First-principles data

When Sr2AgCd in Amm2 is calculated with DFT-HSE06 (remark: without LO-TO splitting), the highest phonon wavenumber at q = 0 (without LO–TO splitting) is 114 cm-1. When TaVIr₂O₈ in Immm (ε_biax = +1% in the (001) plane) is calculated with DFT-r2SCAN (remark: without LO-TO splitting), the highest phonon wavenumber at q = 0 (without LO–TO splitting) is 811 cm-1. We ran r2SCAN+D3(BJ)-ATM on yttrium monoaluminate in Imma (remark: without LO-TO splitting) and found that its highest phonon wavenumber at q = 0 (without LO–TO splitting) is 785 cm-1. We ran PET-OMat-S (machine-learned potential) on RuWCN in I4₁md (remark: without LO-TO splitting) and found that its highest phonon wavenumber at q = 0 (without LO–TO splitting) is 628 cm-1. We ran DFT-HSE06 on ScIn₃GaN₅ in R3m (ε_biax = -1.5% in the (0001) plane) (remark: without LO-TO splitting) and found that its highest phonon wavenumber at q = 0 (without LO–TO splitting) is 714 cm-1. We ran vdW-DF-cx on CS14 in R-3m (remark: without LO-TO splitting) and found that its highest phonon wavenumber at q = 0 (without LO–TO splitting) is 1509 cm-1. We ran DFT-PBEsol on VNi₈ in I4/mmm (remark: without LO-TO splitting) and found that its highest phonon wavenumber at q = 0 (without LO–TO splitting) is 290 cm-1. When Cd₄PbS₄Se in R3m is calculated with PET-MAD-S 1.6 (machine-learned potential) (remark: without LO-TO splitting), the highest phonon wavenumber at q = 0 (without LO–TO splitting) is 280 cm-1. When Nb₂MoO₈ in P1 (ε_biax = +1.6% in the (001) plane) is calculated with DFT-PBEsol (remark: without LO-TO splitting), the highest phonon wavenumber at q = 0 (without LO–TO splitting) is 943 cm-1. We ran MACE-MPA-0+D3(BJ) (machine-learned potential) on CdAlSbSe in R3m (ε_biax = -2% in the (0001) plane) (remark: without LO-TO splitting) and found that its highest phonon wavenumber at q = 0 (without LO–TO splitting) is 335 cm-1. We ran DFT-PBEsol on TaVWRu in P4mm (ε = -4.5% along [110], all other strain components zero) (remark: without LO-TO splitting) and found that its highest phonon wavenumber at q = 0 (without LO–TO splitting) is 316 cm-1. When Cd₂HgSSe₂ in P3m1 is calculated with DFT-PBEsol (remark: without LO-TO splitting), the highest phonon wavenumber at q = 0 (without LO–TO splitting) is 254 cm-1. We ran DFT-HSE06 on Cs₂Al₂As₂S in C2/m (remark: without LO-TO splitting) and found that its highest phonon wavenumber at q = 0 (without LO–TO splitting) is 401 cm-1. When La₃LuO₆ in P3m1 (ε = +3.6% along [0001], all other strain components zero) is calculated with DFT-PBEsol (remark: without LO-TO splitting), the highest phonon wavenumber at q = 0 (without LO–TO splitting) is 526 cm-1. We ran GFN1-xTB (tight binding) on SnSi₅ in I4̄m2 (remark: without LO-TO splitting) and found that its highest phonon wavenumber at q = 0 (without LO–TO splitting) is 454 cm-1. When GaAl₃AsSb₃ in R3m is calculated with PET-OMat-S+D3(BJ) (machine-learned potential) (remark: without LO-TO splitting), the highest phonon wavenumber at q = 0 (without LO–TO splitting) is 362 cm-1.